{"compound": "MoN4Si", "space_group": "R3m", "method": "r²SCAN", "ρ [g/cm3]": 5.81, "formation energy with respect to competing phases [meV per atom]": 331, "atomization energy per atom [eV per atom]": 5.32}
{"compound": "Bi3Hf6Ir6PdPt2Sb6Sc3", "space_group": "Imm2", "method": "r²SCAN", "ρ [g/cm3]": 12.11, "formation energy with respect to competing phases [meV per atom]": 38, "atomization energy per atom [eV per atom]": 5.83}
{"compound": "MoNbZr7", "space_group": "R3", "method": "r²SCAN", "ρ [g/cm3]": 7.01, "formation energy with respect to competing phases [meV per atom]": 66, "atomization energy per atom [eV per atom]": 5.72, "N(E_F) [per eV per atom]": 0.95}
{"compound": "Cd2GeSiAs4", "space_group": "I-4", "method": "r²SCAN+rVV10", "ρ [g/cm3]": 5.34, "formation energy with respect to competing phases [meV per atom]": 0, "atomization energy per atom [eV per atom]": 3.13}
{"compound": "AlAs4CuSi2", "space_group": "Pc", "method": "r²SCAN", "ρ [g/cm3]": 4.40, "formation energy with respect to competing phases [meV per atom]": 11, "atomization energy per atom [eV per atom]": 3.77}
{"compound": "Cu6O14Sr5", "space_group": "P-1", "method": "r²SCAN+U", "ρ [g/cm3]": 4.85}
{"compound": "Cr2N", "space_group": "P21/c", "experiment": "Cr2N (hexagonal, P-31m): density 6.51 g/cm³ (theoretical), cohesive energy 4.78 eV per atom (atomization enthalpy at 298 K, thermochemical cycle)", "method": "r²SCAN", "ρ [g/cm3]": 6.23, "formation energy with respect to competing phases [meV per atom]": 144, "atomization energy per atom [eV per atom]": 4.35, "N(E_F) [per eV per atom]": 0.16}
{"compound": "CsCu3Se3", "space_group": "Pm-3n", "method": "r²SCAN", "ρ [g/cm3]": 5.85, "formation energy with respect to competing phases [meV per atom]": -20, "atomization energy per atom [eV per atom]": 3.40, "N(E_F) [per eV per atom]": 0.66}
{"compound": "WMoS8", "space_group": "Amm2", "method": "vdW-DF-cx", "ρ [g/cm3]": 4.41, "formation energy with respect to competing phases [meV per atom]": 39}
{"compound": "V4CP3", "space_group": "P-3m1", "method": "r²SCAN", "ρ [g/cm3]": 5.14, "atomization energy per atom [eV per atom]": 5.30, "N(E_F) [per eV per atom]": 0.458}
{"compound": "Al3Ga2I9S", "space_group": "P1", "method": "r²SCAN", "ρ [g/cm3]": 3.60, "formation energy with respect to competing phases [meV per atom]": 18, "atomization energy per atom [eV per atom]": 2.76}
{"compound": "BiO4Zr", "space_group": "P-1", "method": "r²SCAN", "ρ [g/cm3]": 7.60, "formation energy with respect to competing phases [meV per atom]": 44, "atomization energy per atom [eV per atom]": 5.60}
{"compound": "GaNb2Si3", "space_group": "Amm2", "method": "r²SCAN", "ρ [g/cm3]": 6.20, "atomization energy per atom [eV per atom]": 5.38, "N(E_F) [per eV per atom]": 0.307}
{"compound": "Hf2KNb2O12Sr3", "space_group": "P-4m2", "method": "r²SCAN", "ρ [g/cm3]": 6.39, "formation energy with respect to competing phases [meV per atom]": 35, "atomization energy per atom [eV per atom]": 6.58, "N(E_F) [per eV per atom]": 0.20}
{"compound": "Al4Co2O9", "space_group": "C2/m", "method": "r²SCAN", "ρ [g/cm3]": 4.39, "formation energy with respect to competing phases [meV per atom]": 68, "atomization energy per atom [eV per atom]": 5.87}
{"compound": "KP3Si2", "space_group": "C2/c", "method": "r²SCAN", "ρ [g/cm3]": 2.31, "formation energy with respect to competing phases [meV per atom]": -81, "atomization energy per atom [eV per atom]": 3.84}
{"compound": "LiTlS2", "space_group": "I-42d", "method": "r²SCAN+rVV10", "ρ [g/cm3]": 4.91, "formation energy with respect to competing phases [meV per atom]": -18, "atomization energy per atom [eV per atom]": 3.28}
{"compound": "BBe2Sr", "space_group": "C2/m", "method": "r²SCAN+rVV10", "ρ [g/cm3]": 3.04, "formation energy with respect to competing phases [meV per atom]": 312, "atomization energy per atom [eV per atom]": 3.88, "N(E_F) [per eV per atom]": 0.31}
{"compound": "Si3Tc5", "space_group": "I4/mcm", "experiment": "Si3Tc5 (phase not stated): density 8.968 g/cm³ (X-ray)", "method": "GGA-PBEsol", "ρ [g/cm3]": 9.05, "formation energy with respect to competing phases [meV per atom]": 50, "N(E_F) [per eV per atom]": 0.87}
{"compound": "AlMoTi4", "space_group": "Cmmm", "method": "r²SCAN", "ρ [g/cm3]": 5.34, "atomization energy per atom [eV per atom]": 4.86, "N(E_F) [per eV per atom]": 0.812}
{"compound": "InN4Ti5", "space_group": "P63/mmc", "method": "r²SCAN", "ρ [g/cm3]": 6.00, "formation energy with respect to competing phases [meV per atom]": 14, "atomization energy per atom [eV per atom]": 6.14, "N(E_F) [per eV per atom]": 0.49}
{"compound": "AlCaLu3O9Si", "space_group": "P21/c", "method": "r²SCAN", "ρ [g/cm3]": 6.55, "atomization energy per atom [eV per atom]": 6.83}
{"compound": "As7Ba11InSb2", "space_group": "Iba2", "method": "r²SCAN+rVV10", "ρ [g/cm3]": 5.44, "formation energy with respect to competing phases [meV per atom]": -4}
{"compound": "TiWP4", "space_group": "Cm", "method": "r²SCAN", "ρ [g/cm3]": 6.55, "formation energy with respect to competing phases [meV per atom]": 25, "atomization energy per atom [eV per atom]": 5.01, "N(E_F) [per eV per atom]": 0.05}
{"compound": "Bi3Te4", "space_group": "R-3m", "method": "r²SCAN+D4", "ρ [g/cm3]": 7.75, "formation energy with respect to competing phases [meV per atom]": 70, "N(E_F) [per eV per atom]": 0.47}
{"compound": "CsCuO(O2)", "space_group": "P21/c", "method": "r²SCAN+U", "ρ [g/cm3]": 4.17, "formation energy with respect to competing phases [meV per atom]": 126}
{"compound": "B4MgTi", "space_group": "P6/mmm", "method": "r²SCAN", "ρ [g/cm3]": 3.54, "formation energy with respect to competing phases [meV per atom]": 5, "atomization energy per atom [eV per atom]": 5.84, "N(E_F) [per eV per atom]": 0.15}
{"compound": "AlFeMnTi", "space_group": "F-43m", "method": "r²SCAN", "ρ [g/cm3]": 5.60, "atomization energy per atom [eV per atom]": 4.35, "N(E_F) [per eV per atom]": 0.425}
{"compound": "Dy2LiRh", "space_group": "Fm-3m", "method": "GGA-PBEsol", "ρ [g/cm3]": 8.91, "N(E_F) [per eV per atom]": 0.47}
{"compound": "CdK2Se4Si", "space_group": "Pca21", "method": "r²SCAN+rVV10", "ρ [g/cm3]": 3.86, "formation energy with respect to competing phases [meV per atom]": 28, "atomization energy per atom [eV per atom]": 3.36}
{"compound": "Al3CdCuSb4", "space_group": "P-43m", "method": "r²SCAN+rVV10", "ρ [g/cm3]": 5.01, "formation energy with respect to competing phases [meV per atom]": 129, "atomization energy per atom [eV per atom]": 3.16, "N(E_F) [per eV per atom]": 0.08}
{"compound": "NiPt3Si4", "space_group": "P21/m", "method": "r²SCAN", "ρ [g/cm3]": 10.97, "formation energy with respect to competing phases [meV per atom]": 5, "atomization energy per atom [eV per atom]": 5.68, "N(E_F) [per eV per atom]": 0.25}